Simulation summary

Formula, Space group, System, Theory, Remark, Result
"In-Ga-Zn oxide (amorphous, 5:1:6 metal atomic ratio)", -, "Zn atom (neighbours O at 1.90, 1.91 and 1.95 Å; H at 1.69 Å; nearest metal Zn at 2.96 Å; 1.69 Å from the defect) at an O vacancy holding one H (charge +1; as H on metal; the missing O was bonded to 2 In and 2 Zn; nearest metals Zn at 1.9 Å, In at 2.0 Å, In at 2.2 Å, Zn at 2.4 Å and Zn at 3.0 Å)", r2SCAN ΔSCF, "not checked against measurements; a learned potential made the glass; without the cell's charged background, about 0.2 eV higher per unit of positive charge", core-level Zn 2p binding-energy shift (relative to its element's mean in the defect-free film) 0.39 eV
"In-Ga-Zn oxide (amorphous, 1:3:6 metal atomic ratio)", -, "Zn atom (neighbours O at 1.96, 1.98, 2.01 and 2.05 Å; nearest metal Zn at 3.05 Å; 2.05 Å from the defect) at an O vacancy (charge +2; the missing O was bonded to 1 Ga and 3 Zn; nearest metals Zn at 2.1 Å, Zn at 2.4 Å, Ga at 2.5 Å, Ga at 2.9 Å and Zn at 3.2 Å)", LAK ΔSCF on r2SCAN geometries, "not checked against measurements; a learned potential made the glass; the structure isn't a minimum in HSE06; includes a lasting rearrangement of the glass; without the cell's charged background, about 0.2 eV higher per unit of positive charge", core-level Zn 2p binding-energy shift (relative to its element's mean in the defect-free film) 0.05 eV
"In-Ga-Zn oxide (amorphous, 1:1:4 metal atomic ratio)", -, "Zn atom (neighbours O at 1.88, 1.89 and 1.93 Å; nearest metal Ga at 2.77 Å; 2.05 Å from the defect) at an O vacancy (charge +2; the missing O was bonded to 1 In and 3 Zn; nearest metals Zn at 1.9 Å, Zn at 2.1 Å, In at 2.2 Å, Zn at 2.5 Å and Zn at 3.6 Å)", LAK ΔSCF on r2SCAN geometries, "not checked against measurements; a learned potential made the glass; without the cell's charged background, about 0.2 eV higher per unit of positive charge", core-level Zn 2p binding-energy shift (relative to its element's mean in the defect-free film) 1.06 eV
"In-Ga-Zn oxide (amorphous, 2:1:2 metal atomic ratio)", -, "Zn atom (with a share of the trapped electrons; neighbours O at 1.94, 2.00 and 2.04 Å; nearest metal Zn at 2.46 Å; 4.22 Å from the defect) at interstitial H (charge -1; as a hydroxyl; nearest metals Ga at 2.4 Å, Zn at 2.4 Å, Zn at 2.6 Å, Zn at 2.7 Å and Zn at 2.9 Å)", r2SCAN ΔSCF, "not checked against measurements; a learned potential made the glass; metals trap two of the electrons, and in HSE06 such forms are almost never as stable as charge +1; includes a lasting rearrangement of the glass; without the cell's charged background, about 0.2 eV higher per unit of positive charge", core-level Zn 2p binding-energy shift (relative to its element's mean in the defect-free film) 0.12 eV
"In-Ga-Zn oxide (amorphous, 2:1:1 metal atomic ratio)", -, "Zn atom (neighbours O at 1.84, 1.89 and 1.96 Å; nearest metal Ga at 3.03 Å), non-defective cell, melt-quench realization 6", r2SCAN ΔSCF, not checked against measurements; a learned potential made the glass, core-level Zn 2p binding-energy shift (relative to its element's mean in the defect-free film) 0.45 eV
InGaZnO₄, P2/m, "oxygen divacancy, Ga and Zn ordered in rows, charge 0, on the O site with 2 Ga at 1.88 to 2.15 Å and 2 Zn at 1.97 Å, atom: Zn with 4 O at 2.01 to 2.26 Å, 1.7 Å from the defect", PBEsol ΔSCF on r2SCAN geometries, "such values missed their lab check, which had only other elements", core-level Zn 2p binding-energy shift (relative to the perfect crystal) 0.21 eV
amorphous In-Ga-Zn oxide (In:Ga:Zn = 2:2:1), -, "Zn atom (neighbours O at 1.88, 1.93, 1.95 and 2.12 Å; nearest metal Zn at 2.90 Å), defect-free, quenched sample 2", LAK ΔSCF on r2SCAN geometries, not checked against measurements; a learned potential made the glass, core-level Zn 2p binding-energy shift (relative to its element's mean in the defect-free film) -0.28 eV
a-In-Zn-O (cation ratio In:Zn = 1:5), -, nearest metal to an H on metal at an O vacancy holding one H (charge +1), r2SCAN ΔSCF, "not checked against measurements; a learned potential made the glass; without the cell's charged background, about 0.2 eV higher per unit of positive charge; some sites include a lasting rearrangement of the glass", "core-level Zn 2p binding-energy shift (relative to its element's mean in the defect-free film, mean over 5 sites where that is Zn) 0.29 eV; core-level Zn 2p binding-energy shift (relative to its element's mean in the defect-free film, lowest of 5 sites where that is Zn) 0.03 eV; core-level Zn 2p binding-energy shift (relative to its element's mean in the defect-free film, highest of 5 sites where that is Zn) 0.51 eV"
a-In-Zn-O (cation ratio In:Zn = 1:1), -, "Zn atom (neighbours O at 1.95, 2.00, 2.01 and 2.05 Å; nearest metal In at 3.00 Å), non-defective cell, melt-quench realization 2", HSE06 ΔSCF on r2SCAN geometries, not checked against measurements; a learned potential made the glass, core-level Zn 2p binding-energy shift (relative to its element's mean in the defect-free film) 0.33 eV
amorphous In-Ga-Zn oxide (In:Ga:Zn = 2:1:3), -, "Zn atom (neighbours O at 1.98, 2.01, 2.03 and 2.03 Å; nearest metal Zn at 2.90 Å; 1.84 Å from the defect) at an O vacancy (charge +2; the missing O was bonded to 1 In, 1 Ga and 2 Zn; nearest metals Zn at 1.8 Å, In at 2.1 Å, Zn at 2.5 Å, Ga at 2.7 Å and Zn at 3.1 Å)", LAK ΔSCF on r2SCAN geometries, "not checked against measurements; a learned potential made the glass; includes a lasting rearrangement of the glass; without the cell's charged background, about 0.2 eV higher per unit of positive charge", core-level Zn 2p binding-energy shift (relative to its element's mean in the defect-free film) 0.92 eV
a-In-Zn-O (cation ratio In:Zn = 2:1), -, "Zn atom (neighbours O at 1.91, 1.92 and 2.02 Å; H at 1.74 Å; nearest metal In at 3.12 Å; 1.74 Å from the defect) at an O vacancy holding one H (charge -1; as H on metal; the missing O was bonded to 3 In and 1 Zn; nearest metals Zn at 1.8 Å, In at 1.8 Å, In at 2.2 Å, Zn at 2.9 Å and In at 3.2 Å)", HSE06 ΔSCF on r2SCAN geometries, "not checked against measurements; a learned potential made the glass; it may ionize in a larger cell; metals trap two of the electrons, and in HSE06 such forms are almost never as stable as charge +1; without the cell's charged background, about 0.2 eV higher per unit of positive charge", core-level Zn 2p binding-energy shift (relative to its element's mean in the defect-free film) 0.27 eV
a-Ga-Zn-O (cation ratio Ga:Zn = 1:5), -, "Zn atom (neighbours O at 1.88, 1.99 and 2.03 Å; H at 1.63 Å; nearest metal Zn at 2.65 Å; 1.63 Å from the defect) at an O vacancy holding one H (charge +1; as H on metal; the missing O was bonded to 4 Zn; nearest metals Zn at 1.7 Å, Zn at 2.1 Å, Zn at 2.7 Å, Zn at 2.7 Å and Ga at 3.2 Å)", r2SCAN ΔSCF, "not checked against measurements; a learned potential made the glass; without the cell's charged background, about 0.2 eV higher per unit of positive charge", core-level Zn 2p binding-energy shift (relative to its element's mean in the defect-free film) 0.15 eV
wurtzite ZnO, -, "oxygen vacancy, charge 0, atom: Zn with 3 O at 2.00 Å, 1.7 Å from the defect", PBEsol ΔSCF on r2SCAN geometries, "such values missed their lab check, which had only other elements", core-level Zn 2p binding-energy shift (relative to the perfect crystal) 0.40 eV
amorphous In-Ga-Zn oxide (In:Ga:Zn = 4:2:3), -, "Zn atom (neighbours O at 1.92, 1.97 and 2.04 Å; H at 1.74 Å; nearest metal Zn at 3.02 Å; 1.74 Å from the defect) at an O vacancy holding one H (charge -1; as H on metal; the missing O was bonded to 2 In and 2 Zn; nearest metals Zn at 1.8 Å, Zn at 1.9 Å, In at 2.1 Å, In at 2.5 Å and Zn at 3.6 Å)", LAK ΔSCF on r2SCAN geometries, "not checked against measurements; a learned potential made the glass; it may ionize in a larger cell; metals trap two of the electrons, and in HSE06 such forms are almost never as stable as charge +1; without the cell's charged background, about 0.2 eV higher per unit of positive charge", core-level Zn 2p binding-energy shift (relative to its element's mean in the defect-free film) 0.18 eV
"In-Ga-Zn oxide (amorphous, 1:2:1 metal atomic ratio)", -, "Zn atom (neighbours O at 1.99, 2.01, 2.10 and 2.11 Å; H at 1.82 Å; nearest metal Zn at 2.92 Å; 1.82 Å from the defect) at interstitial H (charge -1; as H on metal; nearest metals Zn at 1.8 Å, In at 1.9 Å, Zn at 2.8 Å, Ga at 3.0 Å and Zn at 3.2 Å)", LAK ΔSCF on r2SCAN geometries, "not checked against measurements; a learned potential made the glass; usually not the lowest form at this charge; includes a lasting rearrangement of the glass; without the cell's charged background, about 0.2 eV higher per unit of positive charge", core-level Zn 2p binding-energy shift (relative to its element's mean in the defect-free film) -0.47 eV
"In-Ga-Zn oxide (amorphous, 4:1:1 metal atomic ratio)", -, "Zn atom (neighbours O at 1.94, 1.97, 1.99, 2.18 and 2.34 Å; nearest metal In at 3.12 Å), non-defective cell, melt-quench realization 4", LAK ΔSCF on r2SCAN geometries, not checked against measurements; a learned potential made the glass, core-level Zn 2p binding-energy shift (relative to its element's mean in the defect-free film) -0.17 eV
"In-Ga-Zn oxide (amorphous, 1:3:2 metal atomic ratio)", -, "Zn atom (neighbours O at 1.84, 1.89 and 1.95 Å; nearest metal Ga at 2.91 Å; 2.4 Å from the defect) at an O vacancy (charge +2; the missing O was bonded to 1 Ga and 2 Zn; nearest metals Zn at 2.4 Å, Zn at 2.6 Å, Ga at 2.8 Å, Ga at 3.4 Å and Ga at 3.4 Å)", r2SCAN ΔSCF, "not checked against measurements; a learned potential made the glass; without the cell's charged background, about 0.2 eV higher per unit of positive charge", core-level Zn 2p binding-energy shift (relative to its element's mean in the defect-free film) 0.36 eV
"In-Ga-Zn oxide (amorphous, 10:1:1 metal atomic ratio)", -, "Zn atom (neighbours O at 1.87, 1.91, 1.96 and 2.12 Å; nearest metal In at 3.01 Å; 2.76 Å from the defect) at interstitial H (charge +1; as a hydroxyl; nearest metals In at 2.5 Å, In at 2.6 Å, Zn at 2.8 Å, In at 3.1 Å and Ga at 3.3 Å)", r2SCAN ΔSCF, "not checked against measurements; a learned potential made the glass; without the cell's charged background, about 0.2 eV higher per unit of positive charge", core-level Zn 2p binding-energy shift (relative to its element's mean in the defect-free film) 0.35 eV
"In-Ga-Zn oxide (amorphous, 1:1:2 metal atomic ratio)", -, "Zn atom (neighbours O at 1.87, 1.89 and 1.94 Å; nearest metal Ga at 2.94 Å; 2.23 Å from the defect) at interstitial H (charge +1; as a hydroxyl; nearest metals Zn at 2.2 Å, Zn at 2.5 Å, In at 2.6 Å, In at 2.8 Å and In at 2.8 Å)", HSE06 ΔSCF on r2SCAN geometries, "not checked against measurements; a learned potential made the glass; without the cell's charged background, about 0.2 eV higher per unit of positive charge", core-level Zn 2p binding-energy shift (relative to its element's mean in the defect-free film) 0.54 eV
"In-Ga-Zn oxide (amorphous, 3:1:1 metal atomic ratio)", -, "Zn atom (neighbours O at 1.88, 1.96 and 1.97 Å; H at 1.68 Å; nearest metal Zn at 2.88 Å; 1.68 Å from the defect) at an O vacancy holding two H (charge 0; as two H on metals; the missing O was bonded to 3 In; nearest metals In at 2.0 Å, In at 2.2 Å, In at 2.5 Å, Zn at 2.6 Å and In at 3.6 Å)", r2SCAN ΔSCF, not checked against measurements; a learned potential made the glass, core-level Zn 2p binding-energy shift (relative to its element's mean in the defect-free film) -0.21 eV
amorphous In₃GaZn₂O₈ capped with amorphous HfO₂, -, Zn atom (bonded to 4 O at 1.88 to 2.03 Å; 1.3 Å into the amorphous HfO2 from the interface) in a stack, PBEsol ΔSCF on HSE06 geometries, atoms' shifts narrowly missed their lab check; one small model of the interface; includes this model's interface dipole, core-level Zn 2p binding-energy shift (relative to the mean line inside the amorphous In3GaZn2O8) 0.03 eV; initial-state part of the Zn 2p shift (relative to the mean line inside the amorphous In3GaZn2O8) 0.07 eV; final-state (screening) part of the Zn 2p shift (relative to the mean line inside the amorphous In3GaZn2O8) -0.04 eV
amorphous InGaZn₄O₇ capped with amorphous Al₂O₃, -, Zn atom (bonded to 1 H at 1.69 Å and 3 O at 1.92 to 1.98 Å; bonded to the added H; 1.4 Å into the amorphous InGaZn4O7 from the interface) at an O vacancy with added 2 H (charge +2; 1.4 Å into the amorphous Al2O3 from the interface) in a stack, r2SCAN ΔSCF on HSE06 geometries, atoms' shifts narrowly missed their lab check; one small model of the interface; includes a wider rearrangement of the stack, core-level Zn 2p binding-energy shift (relative to the mean line inside the amorphous InGaZn4O7 without the defect) 0.74 eV
a-In-Zn-O (cation ratio In:Zn = 1:3), -, nearest metal to an H on metal at an O vacancy holding one H (charge +1), HSE06 ΔSCF on r2SCAN geometries, "not checked against measurements; a learned potential made the glass; without the cell's charged background, about 0.2 eV higher per unit of positive charge; some sites aren't minima in HSE06; some sites include a lasting rearrangement of the glass", "core-level Zn 2p binding-energy shift (relative to its element's mean in the defect-free film, mean over 12 sites where that is Zn) 0.38 eV; core-level Zn 2p binding-energy shift (relative to its element's mean in the defect-free film, lowest of 12 sites where that is Zn) 0.08 eV; core-level Zn 2p binding-energy shift (relative to its element's mean in the defect-free film, highest of 12 sites where that is Zn) 1.07 eV"
amorphous HfO2 on amorphous InGaZn4O7, -, Zn atom (bonded to 4 O at 1.90 to 2.04 Å; 2.5 Å from the defect's centre; 2.0 Å into the amorphous InGaZn4O7 from the interface) at an O vacancy with added 2 H (charge +2; 0.1 Å into the amorphous InGaZn4O7 from the interface) in a stack, HSE06 ΔSCF, atoms' shifts narrowly missed their lab check; one small model of the interface; includes a wider rearrangement of the stack, core-level Zn 2p binding-energy shift (relative to the same atom without the defect) 0.45 eV